DFT results

r2SCAN predicts that Hf2ZrN4 (Cmcm) has a density of 9.99 g/cm³, an energy above competing phases of -3 meV/atom and a cohesive energy of 7.22 eV/atom.

r2SCAN predicts that KSc4SbS4 (P63/mmc) has a density of 3.67 g/cm³, an energy above competing phases of 29 meV/atom, a cohesive energy of 4.99 eV/atom and a states at Fermi level of 0.40 per eV per atom.

r2SCAN predicts that Pa3Ru2RhSn3 (P-62m, no. 189) has a density of 11.91 g/cm³, an energy above competing phases of 2 meV/atom, a cohesive energy of 5.84 eV/atom and a states at Fermi level of 0.88 per eV per atom.

r²SCAN+rVV10 predicts that Ca2(O2)F2 (C2/c, no. 15) has a density of 3.22 g/cm³, an energy above competing phases of 12 meV/atom and a cohesive energy of 5.23 eV/atom.

r2SCAN gives SiO(O2) (C2/c, no. 15) a density of 1.95 g/cm³, an energy above competing phases of 433 meV/atom and a cohesive energy of 5.14 eV/atom.

r2SCAN gives YGaGe (Cmcm, no. 63) a density of 6.25 g/cm³, an energy above competing phases of 60 meV/atom, a cohesive energy of 4.29 eV/atom and a states at Fermi level of 0.29 per eV per atom.

r2SCAN gives K2TaSbO6 (P23) a density of 5.26 g/cm³, an energy above competing phases of 33 meV/atom and a cohesive energy of 5.25 eV/atom.

r2SCAN gives Re3Ir (P63/mmc) a density of 21.49 g/cm³, an energy above competing phases of -62 meV/atom, a cohesive energy of 7.68 eV/atom and a states at Fermi level of 0.77 per eV per atom.

r²SCAN+rVV10 gives Si3As2S3 (Imm2) a density of 3.19 g/cm³, an energy above competing phases of 72 meV/atom and a cohesive energy of 4.12 eV/atom.

r2SCAN predicts that AgAsTeO6 (P-31c, no. 163) has a density of 5.82 g/cm³, an energy above competing phases of -27 meV/atom and a cohesive energy of 3.77 eV/atom.

r²SCAN+rVV10 gives In5SbTe4 (I4/mmm, no. 139) a density of 6.86 g/cm³, an energy above competing phases of 50 meV/atom, a cohesive energy of 2.95 eV/atom and a states at Fermi level of 0.34 per eV per atom.

r²SCAN+rVV10 gives NbS3Cl (P2/m, no. 10) (spin-unpolarized) a density of 3.27 g/cm³ and a cohesive energy of 4.44 eV/atom.